Stillinger-Weber (force field) run on Cd5ZnS3Se3 (space group P3m1), (10-10) plane strained biaxially by -2.25%, remaining dimensions unchanged finished: energy difference ΔE with respect to the unstrained lattice = 12.16 meV per atom, average in-plane normal stress (+ tensile, − compressive) = -3.551 GPa
r²SCAN-L run on PdPbI6 (space group R-3m), (0001) biaxial strain, ε = +1.5% finished: energy difference ΔE with respect to the unstrained lattice = 0.706 meV per atom, average in-plane normal stress (+ tensile, − compressive) = 0.206 GPa
PET-OMAD-S (machine-learned potential) run on Zn4S2SeTe (space group Pm), (001) biaxial strain, ε = -0.8% finished: energy difference ΔE with respect to the unstrained lattice = 1.053 meV per atom, average in-plane normal stress (+ tensile, − compressive) = -0.959 GPa
MACE-MPA-0 (machine-learned potential) run on MnCoNi2 (space group Pmmm), (001) plane strained biaxially by +1.5%, remaining dimensions unchanged finished: energy difference ΔE with respect to the unstrained lattice = 6.857 meV per atom, average in-plane normal stress (+ tensile, − compressive) = 6.219 GPa